thermal ALD recipe for Ru on Ru(10-15) (pulse order: (EtCp)Ru(DMPD), H2), doses: 10 Pa for 2 s then 100 Pa for 10 s, with 5 s purges, dmpd: 2,4-dimethylpentadienyl
functional: a mean-field microkinetic model on RPBE//rev-vdW-DF2 (worse than guessing on published processes)
remark: this model missed its lab check; every site acts as a step edge in the model; the precursor already loosens a ligand as it lands; the model has no sink for the precursor's carbon, so any that stays limits growth; no growth of Ru, with solid C favoured; that may be false, as this functional puts deposition too far uphill
net Ru atom uptake per ALD cycle at 300 °C: 0.067 atoms/nm²
net Ru atom uptake per ALD cycle at 400 °C: 0.029 atoms/nm²